Calculated properties

According to HSE06, wurtzite-type GaN with zinc substituted on 6.25% and tungsten on 2.08% of the cation sites (zero pressure, one Ga44Zn3WN48 SQS, single-domain state) (remark: not checked against measurements) has a piezoelectric stress coefficient e33 of 0.71 C/m2, a piezoelectric stress coefficient e31 of -0.42 C/m2, a piezoelectric stress coefficient e15 of -0.27 C/m2 and an effective piezoelectric stress coefficient e31,f of a clamped film of -0.60 C/m2.
At the LDA level, wurtzite Ga0.75Sc0.25N with In on 8.33% of the cation sites (stress-free, one quasi-random Ga32Sc12In4N48 cell, single domain) (remark: not checked against measurements) shows a piezoelectric stress coefficient e33 of 1.58 C/m2, a piezoelectric stress coefficient e31 of -0.55 C/m2, a piezoelectric stress coefficient e15 of -0.31 C/m2 and an effective piezoelectric stress coefficient e31,f of a clamped film of -1.30 C/m2.
At the r2SCAN+rVV10 level, Pca2₁ ZrO2 with Ca on 6.25% and W on 6.25% of the cation sites (fully relaxed, one Zr28Ca2W2O64 special quasirandom structure (SQS), single-domain, x_1 along the long axis and x_3 along P, with P referenced to fluorite) (remark: not checked against measurements) shows a piezoelectric stress coefficient e33 of -1.82 C/m2, a piezoelectric stress coefficient e31 of -2.08 C/m2, a piezoelectric stress coefficient e32 of -1.96 C/m2, a piezoelectric stress coefficient e15 of -0.27 C/m2 and a piezoelectric stress coefficient e24 of 0.76 C/m2.
According to HSE06, wurtzite AlN with Mg on 33.3% of the cation sites and Ta on 16.7% of the cation sites (stress-free, one quasi-random Al24Mg16Ta8N48 cell, single domain) (remark: not checked against measurements; functionals disagree widely) has a piezoelectric stress coefficient e33 of 2.96 C/m2.
According to PBEsol, polar orthorhombic ZrO2 (space group 29) with cation-site Mg at 6.25% and compensating O vacancies on 3.12% of the O sublattice (fully relaxed, one Zr30Mg2O62 special quasirandom structure (SQS), single-domain, x_1 along the long axis and x_3 along P, with P referenced to fluorite) (remark: not checked against measurements) has a piezoelectric stress coefficient e33 of -0.79 C/m2, a piezoelectric stress coefficient e31 of -0.17 C/m2, a piezoelectric stress coefficient e32 of -1.29 C/m2, a piezoelectric stress coefficient e15 of 0.01 C/m2 and a piezoelectric stress coefficient e24 of 0.88 C/m2.
At the r2SCAN level, polar orthorhombic HfO2 (space group 29) with cation-site Al at 6.25% and compensating O vacancies on 1.56% of the O sublattice (coherently strained (111) film, -2% biaxial, disorder represented by one Hf30Al2O63 quasirandom cell, single ferroelectric domain, 1-axis long, 3-axis parallel to the fluorite-referenced polarization) (remark: not checked against measurements; the polar phase is strongly distorted) shows a piezoelectric stress coefficient e33 of -1.00 C/m2, a piezoelectric stress coefficient e31 of -1.04 C/m2, a piezoelectric stress coefficient e32 of -1.36 C/m2, a piezoelectric stress coefficient e15 of -0.11 C/m2 and a piezoelectric stress coefficient e24 of 1.69 C/m2.
According to r2SCAN+rVV10, wurtzite GaN with La on 16.7% of the cation sites ((0001) film at 0% biaxial strain, one quasi-random Ga40La8N48 cell, single domain) (remark: not checked against measurements) has a piezoelectric stress coefficient e33 of 0.92 C/m2, a piezoelectric stress coefficient e31 of -0.52 C/m2, a piezoelectric stress coefficient e15 of -0.47 C/m2 and an effective piezoelectric stress coefficient e31,f of a clamped film of -0.85 C/m2.
At the PBEsol level, polar orthorhombic Hf0.5Zr0.5O2 (space group 29) with cation-site Ba at 3.12% and compensating O vacancies on 1.56% of the O sublattice (coherently strained (111) film, +2% biaxial, disorder represented by one Zr16Hf15BaO63 quasirandom cell, single ferroelectric domain, 1-axis long, 3-axis parallel to the fluorite-referenced polarization) (remark: not checked against measurements) shows a piezoelectric stress coefficient e33 of -1.38 C/m2, a piezoelectric stress coefficient e31 of -2.31 C/m2, a piezoelectric stress coefficient e32 of -1.85 C/m2, a piezoelectric stress coefficient e15 of -0.46 C/m2 and a piezoelectric stress coefficient e24 of 0.61 C/m2.
According to r2SCAN+rVV10, polar o-ZrO2 with 6.25% of the cations replaced by Ce (coherently strained (001) film, +1% biaxial, disorder represented by one Zr30Ce2O64 quasirandom cell, single ferroelectric domain, 1-axis long, 3-axis parallel to the fluorite-referenced polarization) (remark: not checked against measurements) has a piezoelectric stress coefficient e33 of -2.08 C/m2, a piezoelectric stress coefficient e31 of -2.23 C/m2, a piezoelectric stress coefficient e32 of -2.03 C/m2, a piezoelectric stress coefficient e15 of -0.35 C/m2 and a piezoelectric stress coefficient e24 of 0.66 C/m2.
According to LDA, wurtzite-type AlN with calcium substituted on 8.33% and silicon on 8.33% of the cation sites (single-domain (0001) epitaxial film, +1% biaxial strain, alloy modeled by one Al40Ca4Si4N48 SQS) (remark: not checked against measurements) has a piezoelectric stress coefficient e33 of 1.87 C/m2, a piezoelectric stress coefficient e31 of -0.55 C/m2, a piezoelectric stress coefficient e15 of -0.34 C/m2 and an effective piezoelectric stress coefficient e31,f of a clamped film of -1.27 C/m2.
At the r2SCAN level, polar orthorhombic (Pca21) ZrO2 with Cd on 9.38% of the cation sites and compensating vacancies on 4.69% of the O sites (stress-free, one quasi-random Zr29Cd3O61 cell, single domain, axis 1 the long one and 3 along the polarization as counted from fluorite) (remark: not checked against measurements; the polar phase is strongly distorted) shows a piezoelectric stress coefficient e33 of 0.70 C/m2, a piezoelectric stress coefficient e31 of 0.80 C/m2, a piezoelectric stress coefficient e32 of -0.85 C/m2, a piezoelectric stress coefficient e15 of 0.32 C/m2 and a piezoelectric stress coefficient e24 of 0.74 C/m2.
At the r2SCAN+rVV10 level, polar o-Hf0.5Zr0.5O2 with 6.25% of the cations replaced by Ce (coherently strained (111) film, +2% biaxial, disorder represented by one Hf15Zr15Ce2O64 quasirandom cell, single ferroelectric domain, 1-axis long, 3-axis parallel to the fluorite-referenced polarization) (remark: not checked against measurements) shows a piezoelectric stress coefficient e33 of -1.53 C/m2, a piezoelectric stress coefficient e31 of -2.44 C/m2, a piezoelectric stress coefficient e32 of -1.88 C/m2, a piezoelectric stress coefficient e15 of -0.37 C/m2 and a piezoelectric stress coefficient e24 of 0.69 C/m2.
At the HSE06 level, wurtzite-type AlN with magnesium substituted on 25% and tantalum on 12.5% of the cation sites (zero pressure, one Al30Mg12Ta6N48 SQS, single-domain state) (remark: not checked against measurements) shows a piezoelectric stress coefficient e33 of 2.03 C/m2, a piezoelectric stress coefficient e31 of -0.54 C/m2, a piezoelectric stress coefficient e15 of -0.26 C/m2 and an effective piezoelectric stress coefficient e31,f of a clamped film of -1.52 C/m2.
At the PBEsol level, Pca2₁ ZrO2 with Sr on 6.25% and Mo on 6.25% of the cation sites (fully relaxed, one Zr28Sr2Mo2O64 special quasirandom structure (SQS), single-domain, x_1 along the long axis and x_3 along P, with P referenced to fluorite) (remark: not checked against measurements; functionals disagree widely) shows a piezoelectric stress coefficient e33 of -2.32 C/m2.
At the r2SCAN level, polar orthorhombic (Pca21) ZrO2 with Sc on 6.25% of the cation sites and compensating vacancies on 1.56% of the O sites ((001) film at -1% biaxial strain, one quasi-random Zr30Sc2O63 cell, single domain, axis 1 the long one and 3 along the polarization as counted from fluorite) (remark: not checked against measurements) shows a piezoelectric stress coefficient e33 of -0.91 C/m2, a piezoelectric stress coefficient e31 of -1.10 C/m2, a piezoelectric stress coefficient e32 of -1.69 C/m2, a piezoelectric stress coefficient e15 of -0.13 C/m2 and a piezoelectric stress coefficient e24 of 0.78 C/m2.
According to PBEsol, wurtzite-type AlN with zinc substituted on 8.33% and silicon on 8.33% of the cation sites (single-domain (0001) epitaxial film, +1% biaxial strain, alloy modeled by one Al40Zn4Si4N48 SQS) (remark: not checked against measurements) has a piezoelectric stress coefficient e33 of 1.68 C/m2, a piezoelectric stress coefficient e31 of -0.55 C/m2, a piezoelectric stress coefficient e15 of -0.27 C/m2 and an effective piezoelectric stress coefficient e31,f of a clamped film of -1.10 C/m2.
At the PBEsol level, polar o-HfO2 with 12.5% of the cations replaced by Ti (coherently strained (001) film, 0% biaxial, disorder represented by one Hf28Ti4O64 quasirandom cell, single ferroelectric domain, 1-axis long, 3-axis parallel to the fluorite-referenced polarization) (remark: not checked against measurements) shows a piezoelectric stress coefficient e33 of -1.81 C/m2, a piezoelectric stress coefficient e31 of -2.95 C/m2, a piezoelectric stress coefficient e32 of -2.05 C/m2, a piezoelectric stress coefficient e15 of -0.52 C/m2 and a piezoelectric stress coefficient e24 of 0.73 C/m2.
According to r2SCAN+rVV10, polar orthorhombic HfO2 (space group 29) with cation-site Ca at 3.12% and compensating O vacancies on 1.56% of the O sublattice (coherently strained (001) film, -1% biaxial, disorder represented by one Hf31CaO63 quasirandom cell, single ferroelectric domain, 1-axis long, 3-axis parallel to the fluorite-referenced polarization) (remark: not checked against measurements) has a piezoelectric stress coefficient e33 of -1.03 C/m2, a piezoelectric stress coefficient e31 of -0.97 C/m2, a piezoelectric stress coefficient e32 of -1.43 C/m2, a piezoelectric stress coefficient e15 of -0.09 C/m2 and a piezoelectric stress coefficient e24 of 0.65 C/m2.
According to r2SCAN, wurtzite-type AlN with magnesium substituted on 4.17% and zirconium on 4.17% of the cation sites (zero pressure, one Al44Mg2Zr2N48 SQS, single-domain state) (remark: not checked against measurements) has a piezoelectric stress coefficient e33 of 1.66 C/m2, a piezoelectric stress coefficient e31 of -0.61 C/m2, a piezoelectric stress coefficient e15 of -0.31 C/m2 and an effective piezoelectric stress coefficient e31,f of a clamped film of -1.15 C/m2.
At the LDA level, wurtzite-type AlN with zinc substituted on 16.7% and silicon on 16.7% of the cation sites (single-domain (0001) epitaxial film, 0% biaxial strain, alloy modeled by one Al32Zn8Si8N48 SQS) (remark: not checked against measurements) shows a piezoelectric stress coefficient e33 of 1.33 C/m2, a piezoelectric stress coefficient e31 of -0.59 C/m2, a piezoelectric stress coefficient e15 of -0.36 C/m2 and an effective piezoelectric stress coefficient e31,f of a clamped film of -0.98 C/m2.
At the LDA level, polar orthorhombic (Pca21) ZrO2 with La on 3.12% of the cation sites and Ta on 3.12% of the cation sites (stress-free, one quasi-random Zr30LaTaO64 cell, single domain, axis 1 the long one and 3 along the polarization as counted from fluorite) (remark: not checked against measurements) shows a piezoelectric stress coefficient e33 of -1.93 C/m2, a piezoelectric stress coefficient e31 of -1.38 C/m2, a piezoelectric stress coefficient e32 of -1.70 C/m2, a piezoelectric stress coefficient e15 of -0.18 C/m2 and a piezoelectric stress coefficient e24 of 0.81 C/m2.
At the r2SCAN+rVV10 level, polar orthorhombic HfO2 (space group 29) with cation-site Ba at 3.12% and compensating O vacancies on 1.56% of the O sublattice (coherently strained (001) film, +1% biaxial, disorder represented by one Hf31BaO63 quasirandom cell, single ferroelectric domain, 1-axis long, 3-axis parallel to the fluorite-referenced polarization) (remark: not checked against measurements) shows a piezoelectric stress coefficient e33 of -1.70 C/m2, a piezoelectric stress coefficient e31 of -2.17 C/m2, a piezoelectric stress coefficient e32 of -1.74 C/m2, a piezoelectric stress coefficient e15 of -0.41 C/m2 and a piezoelectric stress coefficient e24 of 0.46 C/m2.
According to PBEsol, hexagonal wurtzite Al0.67Sc0.33N with a cation-site Mg fraction of 4.17% and an anion-site O fraction of 4.17% (zero pressure, one Al30Sc16Mg2N46O2 SQS, single-domain state) (remark: not checked against measurements) has a piezoelectric stress coefficient e33 of 3.07 C/m2, a piezoelectric stress coefficient e31 of -0.83 C/m2, a piezoelectric stress coefficient e15 of -0.23 C/m2 and an effective piezoelectric stress coefficient e31,f of a clamped film of -3.34 C/m2.
According to LDA, wurtzite Al0.75Sc0.25N with La on 16.7% of the cation sites ((0001) film at +1% biaxial strain, one quasi-random Al28Sc12La8N48 cell, single domain) (remark: not checked against measurements) has a piezoelectric stress coefficient e33 of 2.57 C/m2, a piezoelectric stress coefficient e31 of -0.70 C/m2, a piezoelectric stress coefficient e15 of -0.53 C/m2 and an effective piezoelectric stress coefficient e31,f of a clamped film of -2.35 C/m2.
At the HSE06 level, w-AlN with 25% of the cation sites occupied by Mg and 25% by Zr (dopants filling adjacent c-planes in sequence) (σ = 0, Al24Mg12Zr12N48 supercell, monodomain) (remark: not checked against measurements) shows a piezoelectric stress coefficient e33 of 1.56 C/m2, a piezoelectric stress coefficient e31 of -0.52 C/m2, a piezoelectric stress coefficient e15 of -0.43 C/m2 and an effective piezoelectric stress coefficient e31,f of a clamped film of -1.31 C/m2.
At the r2SCAN+rVV10 level, lutetium-doped wurtzite AlN (33.3% of cation sites) (single-domain (0001) epitaxial film, -3% biaxial strain, alloy modeled by one Al32Lu16N48 SQS) (remark: not checked against measurements) shows a piezoelectric stress coefficient e33 of 1.31 C/m2, a piezoelectric stress coefficient e31 of -0.75 C/m2, a piezoelectric stress coefficient e15 of -0.58 C/m2 and an effective piezoelectric stress coefficient e31,f of a clamped film of -1.35 C/m2.
According to HSE06, hexagonal wurtzite Al0.75Sc0.25N with a cation-site Mg fraction of 4.17% and an anion-site O fraction of 4.17% (zero pressure, one Al34Sc12Mg2N46O2 SQS, single-domain state) (remark: not checked against measurements) has a piezoelectric stress coefficient e33 of 2.36 C/m2, a piezoelectric stress coefficient e31 of -0.75 C/m2, a piezoelectric stress coefficient e15 of -0.28 C/m2 and an effective piezoelectric stress coefficient e31,f of a clamped film of -2.05 C/m2.
At the LDA level, polar orthorhombic (Pca21) ZrO2 with Ti on 12.5% of the cation sites ((001) film at 0% biaxial strain, one quasi-random Zr28Ti4O64 cell, single domain, axis 1 the long one and 3 along the polarization as counted from fluorite) (remark: not checked against measurements) shows a piezoelectric stress coefficient e33 of -2.22 C/m2, a piezoelectric stress coefficient e31 of -2.33 C/m2, a piezoelectric stress coefficient e32 of -2.27 C/m2, a piezoelectric stress coefficient e15 of -0.42 C/m2 and a piezoelectric stress coefficient e24 of 0.87 C/m2.
At the PBEsol level, polar orthorhombic Hf0.5Zr0.5O2 (space group 29) with cation-site Mg at 9.38% and compensating O vacancies on 4.69% of the O sublattice (fully relaxed, one Zr15Hf14Mg3O61 special quasirandom structure (SQS), single-domain, x_1 along the long axis and x_3 along P, with P referenced to fluorite) (remark: not checked against measurements) shows a piezoelectric stress coefficient e33 of -0.84 C/m2, a piezoelectric stress coefficient e31 of 0.33 C/m2, a piezoelectric stress coefficient e32 of -0.94 C/m2, a piezoelectric stress coefficient e15 of 0.27 C/m2 and a piezoelectric stress coefficient e24 of 0.96 C/m2.
At the r2SCAN level, wurtzite-structure Ga0.75Sc0.25N with 12.5% anion-site occupancy by oxygen and 4.17% charge-compensating metal-site vacancies (zero pressure, one Ga34Sc12N42O6 SQS, single-domain state) (remark: not checked against measurements) shows a piezoelectric stress coefficient e33 of 1.41 C/m2, a piezoelectric stress coefficient e31 of -0.40 C/m2, a piezoelectric stress coefficient e15 of -0.22 C/m2 and an effective piezoelectric stress coefficient e31,f of a clamped film of -1.00 C/m2.
At the PBEsol level, Pca2₁ ZrO2 with Y on 6.25% and Ta on 6.25% of the cation sites (coherently strained (001) film, -2% biaxial, disorder represented by one Zr28Y2Ta2O64 quasirandom cell, single ferroelectric domain, 1-axis long, 3-axis parallel to the fluorite-referenced polarization) (remark: not checked against measurements) shows a piezoelectric stress coefficient e33 of -0.92 C/m2, a piezoelectric stress coefficient e31 of -0.81 C/m2, a piezoelectric stress coefficient e32 of -1.79 C/m2, a piezoelectric stress coefficient e15 of -0.03 C/m2 and a piezoelectric stress coefficient e24 of 0.94 C/m2.
According to HSE06, wurtzite-type GaN with calcium substituted on 8.33% and silicon on 8.33% of the cation sites (zero pressure, one Ga40Ca4Si4N48 SQS, single-domain state) (remark: not checked against measurements) has a piezoelectric stress coefficient e33 of 0.77 C/m2, a piezoelectric stress coefficient e31 of -0.38 C/m2, a piezoelectric stress coefficient e15 of -0.32 C/m2 and an effective piezoelectric stress coefficient e31,f of a clamped film of -0.61 C/m2.